Calculated properties

MoP (P-6m2), dissolved Pt, rich limits set by the pure elements or spontaneous vacancies, ignoring other compounds
functional: PBEsol on r2SCAN geometries
remark: the same calculation in r2SCAN missed its lab check
equilibrium activation energy for diffusion by the P vacancy mechanism, relative to its most stable site (Mo-rich limit): 3.26 eV
Q (V_P mechanism, equilibrium, P-rich, from the most stable site): 7.36 eV